{"formula": "cyclo[C(CHCH₃)CHCHCHCH]* → cyclo[C(CHCH₂)CHCHCHCH]* + H* on Rh(100)", "xc": "harmonic transition-state theory on rev-vdW-DF2", "remark": "this method missed its lab check on barriers", "log10 of the forward rate constant in s⁻¹ (200 °C)": 9.8, "log10 of the forward rate constant in s⁻¹ (300 °C)": 10.3, "log10 of the forward rate constant in s⁻¹ (400 °C)": 10.7, "log10 of the backward rate constant in s⁻¹ (300 °C, per site at unit coverages)": 6.4, "log10 of the reaction probability per collision from the gas (300 °C)": 0.0}
{"formula": "the reaction (CH3)3CNH2* → CH3C(CH2)(CH3)NH2* + H* on Mo(110) precovered with 1.7 C6H6 per nm²", "case": "1.75 nm² cell", "xc": "harmonic transition-state theory on RPBE//rev-vdW-DF2", "remark": "may be too fast, as any rise to the separated fragments isn't counted", "log10 of the forward rate constant in s⁻¹ (200 °C)": 3.4, "log10 of the forward rate constant in s⁻¹ (300 °C)": 5.0, "log10 of the forward rate constant in s⁻¹ (400 °C)": 6.1}
{"formula": "conversion of adsorbed Ir(cod) and adsorbed O into adsorbed Ir and adsorbed cyclo[CH(O)CH₂CH₂CHCHCH₂CH₂CH] on iridium(100)", "case": "cod: 1,5-cyclooctadiene", "xc": "harmonic transition-state theory on rev-vdW-DF2", "remark": "this method missed its lab check on barriers; only an estimate, as no saddle converged", "log10 of the forward rate constant in s⁻¹ (200 °C, per site at unit coverages)": -14.4, "log10 of the forward rate constant in s⁻¹ (300 °C, per site at unit coverages)": -9.8, "log10 of the forward rate constant in s⁻¹ (400 °C, per site at unit coverages)": -6.5, "log10 of the backward rate constant in s⁻¹ (300 °C, per site at unit coverages)": 0.0}
{"formula": "the reaction H2* + Cl* → HCl* + H* on Al-terminated D023-ZrAl3(110)", "xc": "harmonic transition-state theory on RPBE//rev-vdW-DF2", "remark": "DFT didn't follow the whole path", "log10 of the forward rate constant in s⁻¹ (200 °C, per site at unit coverages)": -6.3, "log10 of the forward rate constant in s⁻¹ (300 °C, per site at unit coverages)": -3.5, "log10 of the forward rate constant in s⁻¹ (400 °C, per site at unit coverages)": -1.6, "log10 of the backward rate constant in s⁻¹ (300 °C, per site at unit coverages)": 9.3}